Simulation summary

With PBE0, we obtain for N_O–H_i in A-La2O3 a transition level above valence band (0/-2) of 4.49 eV.

With HSE, we obtain for Be_Al in CaTi2O4-type Al2MgO4 (remark: further charges may be stable) a transition level above valence band (+1/0) of 0.37 eV, a transition level below conduction band (+1/0) of 6.74 eV, a transition level above valence band (0/-1) of 1.03 eV and a transition level below conduction band (0/-1) of 6.09 eV.